Calculations on La₂₃HfAl₇₂ in P-6m2 with DFT-r2SCAN yield a density of 4.15 g/cm³, an energy above competing phases of 14 meV/atom, a cohesive energy of 4.17 eV/atom and a states at Fermi level of 0.36 per eV per atom.
Calculations on Ca₂Rh₃Ge₅ in Ibam with DFT-r2SCAN yield a density of 6.97 g/cm³, an energy above competing phases of 29 meV/atom, a cohesive energy of 4.69 eV/atom and a states at Fermi level of 0.41 per eV per atom.
Calculations on antiperovskite Yb₃SnO in Pm-3m with r2SCAN+rVV10 yield a density of 10.26 g/cm³, an energy above competing phases of -70 meV/atom, a cohesive energy of 4.44 eV/atom and a states at Fermi level of 0.44 per eV per atom.
Experimentally, Y2W3O12 (Pbcn) has a density of 4.4 g/cm³. With DFT-r2SCAN, we obtain for orthorhombic Y₂W₃O₁₂ in Pbcn a density of 4.27 g/cm³, an energy above competing phases of 17 meV/atom and a cohesive energy of 6.74 eV/atom.
With DFT-r2SCAN, we obtain for Mg2HgSe3 in Cmc21 a density of 4.94 g/cm³, an energy above competing phases of 13 meV/atom and a cohesive energy of 2.97 eV/atom.
Calculations on LaRh2Al3 in Cmcm with DFT-r2SCAN yield a density of 6.39 g/cm³, an energy above competing phases of 28 meV/atom, a cohesive energy of 5.18 eV/atom and a states at Fermi level of 0.45 per eV per atom.
Calculations on Gd₇Sc₈RuO₁₆ in Pm with DFT-r2SCAN yield a density of 5.43 g/cm³, an energy above competing phases of 362 meV/atom, a cohesive energy of 6.36 eV/atom and a states at Fermi level of 0.09 per eV per atom.
Calculations on Li₇NbO₆ in R3 with DFT-r2SCAN yield a density of 3.08 g/cm³, an energy above competing phases of 39 meV/atom and a cohesive energy of 4.79 eV/atom.
With DFT-r2SCAN, we obtain for MgIr₂Al in Fm-3m a density of 13.02 g/cm³, an energy above competing phases of 6 meV/atom, a cohesive energy of 5.65 eV/atom and a states at Fermi level of 0.23 per eV per atom.
With DFT-r2SCAN, we obtain for Ti₃C₂Bi in P6₃/mmc a density of 7.48 g/cm³, an energy above competing phases of 53 meV/atom, a cohesive energy of 6.00 eV/atom and a states at Fermi level of 0.49 per eV per atom.
With r2SCAN+rVV10, we obtain for BaIr2In9 in P6/mmm a density of 8.80 g/cm³, an energy above competing phases of -6 meV/atom, a cohesive energy of 3.82 eV/atom and a states at Fermi level of 0.16 per eV per atom.
With r2SCAN+rVV10, we obtain for La₆GeSb₂ in Amm2 a density of 6.63 g/cm³, an energy above competing phases of 14 meV/atom, a cohesive energy of 4.86 eV/atom and a states at Fermi level of 0.49 per eV per atom.
With DFT-r2SCAN, we obtain for Ba₈Zn₇Rh(CO₃)₈F₁₆ in Pm a density of 5.04 g/cm³, an energy above competing phases of 21 meV/atom and a cohesive energy of 5.25 eV/atom.
With r2SCAN+rVV10, we obtain for La₁₀MgTi₇O₃₀ in P3 a density of 6.30 g/cm³, an energy above competing phases of 9 meV/atom and a cohesive energy of 7.11 eV/atom.
With DFT-r2SCAN, we obtain for HgCd2Se3 in Cc a density of 6.31 g/cm³, an energy above competing phases of 6 meV/atom and a cohesive energy of 2.29 eV/atom.
Calculations on GaTaO₄ in Pnc2 with DFT-r2SCAN yield a density of 8.16 g/cm³, an energy above competing phases of 26 meV/atom and a cohesive energy of 6.32 eV/atom.